DFT results

According to rev-vdW-DF2, the (100) surface of YRh2Zn2 [P4/mbm] (18.0 Å film) has a work function Φ of 4.57 eV.
According to PBEsol+SOC, the FePd₂Ni₅ (100) surface [I4/mmm] (3.6-Å-thick slab) has a D(E) averaged from about 0.2 eV below to about 0.2 eV above EF of 1.462 states/eV per atom, a largest atomic spin magnetic moment of 2.981 μB and a maximum absolute local orbital moment of 0.059 μB.
According to r2SCAN, La₅YP₂S₄ [P1] has a D(E) averaged from about 0.4 eV below to about 0.4 eV above EF of 0.424 states/eV per atom and an alloy formation enthalpy from the C2/m parent compounds Y₃PS₂ and La₃PS₂ of 9.402 meV per atom.
According to PBEsol, Sr₄Al₃In [Pm] (remark: doubtful: the cell and its end members may not have kept one structure) has an alloy formation enthalpy from the R3̄m parent compounds SrAl and SrIn of 11.97 meV per atom.
According to HSE06, the (010) surface of Cd4HgSeTe4 [Cm] (6.8 Å film) has a calculated electronic band gap of 2.00 eV.
At the PET-OMAD-S (machine-learned potential) level, V_Sb⁰ in Nb₂CSb [R3̄m] (vs. pure elements, 28 atoms/cell) shows an E_f of 1.67 eV.
At the SCAN level, W₄Se₇S [Cm] shows a calculated electronic band gap of 1.11 eV.
At the r2SCAN+SOC level, the Y₃CuZn₂ (110) surface [P4/mmm] (9.8-Å-thick slab) (remark: doubtful: it includes the strain energy of another functional's geometry) shows a surface energy per unit area of 1.14 J/m^2.
At the LDA level, the (100) surface of YVGe [P4/nmm] (5.8 Å film) (remark: doubtful: it includes the strain energy of another functional's geometry) shows a surface energy per unit area of 1.98 J/m^2.
At the r2SCAN level, the V₃Mo₂Pd (110) surface [P4/mmm] (8.7-Å-thick slab) shows a D(E) averaged from about 0.2 eV below to about 0.2 eV above EF of 0.908 states/eV per atom.
At the r2SCAN level, Co_Cu in Pd₂CuIn [P4/mmm] (sublattice concentration 1/8) (remark: doubtful: the run may have ended in a false, metastable or unconverged electronic or spin state) shows a D(E) averaged from about 0.4 eV below to about 0.4 eV above EF of 0.279 states/eV per atom, a degree of spin polarisation around EF of -15.12 %, a total spin moment ms of the cell of 2.022 μB and a largest atomic spin magnetic moment of 2.157 μB.
According to PET-OMat-S (machine-learned potential), TbRu₂P₂ [I4/mmm] has an average volume per atom of 15.8 A^3/atom.
At the HISS level, P_N (next to 3 Mo and 2 Zr) in ZrMoN₂ [P6̄m2] (sublattice concentration 1/16) shows a D(E) averaged from about 0.4 eV below to about 0.4 eV above EF of 0.253 states/eV per atom.
At the LDA level, the Y₂ZrIr₃ (101̄0) surface [P6₃/mmc] (4.9-Å-thick slab) shows a work function Φ of 2.86 eV.
At the HSE06 level, a vanadium dopant on a molybdenum site in Mo₂Cr₃Fe [R3̄m] (sublattice concentration 1/8) (remark: doubtful: the cell isn't fully relaxed) shows a D(E) averaged from about 0.4 eV below to about 0.4 eV above EF of 0.737 states/eV per atom.
According to r2SCAN, Mg₁₀NiRh₇Bi₂ [Imm2] (middle impurity pair) has a D(E) averaged from about 0.4 eV below to about 0.4 eV above EF of 0.445 states/eV per atom and a defect–defect interaction energy (negative if attractive) of -0.012 eV.